Calculated properties

crystal & symmetry & system & theory & remark & result \\
\hline
zinc-blende GaAs & - & (110) in-plane biaxial strain of +2% & PBEsol+D3 & - & energy relative to the unstrained cell 8.489 meV/atom; mean in-plane stress, positive in tension 2.939 GPa \\
SrMg$_2$Zn$_2$ & C2/m, no. 12 & - & HSE06 & - & lowest optical phonon at the zone centre (negative if imaginary) 79.63 cm⁻¹ \\
NaLi2V3O6 & Cm & - & HSE06 & doubtful & mean electron effective mass 0.87 m_e \\
Ba$_2$SCl$_2$ & P$\bar{3}$m1, no. 164 & - & PET-OMat-S+D3(BJ) (machine-learned potential) & - & lowest optical phonon at the zone centre (negative if imaginary) 62.81 cm⁻¹ \\
InGa$_2$AlAs$_4$ & Amm2, no. 38 & - & r2SCAN & - & calculated smallest direct gap 0.829 eV \\
Tl$_2$Au$_2$Se$_3$S & Amm2, no. 38 & under uniaxial strain of +1.2% in the [010] direction & HSE06 & - & energy relative to the unstrained cell 0.308 meV/atom; uniaxial stress, positive in tension 0.298 GPa \\
Hf3SnH & Pm-3m & - & PBEsol & - & formation energy -0.39 eV/atom \\
MgCdHgTe$_3$ & P$\bar{4}$m2, no. 115 & - & r2SCAN & - & mean electron effective mass 0.10 m_e \\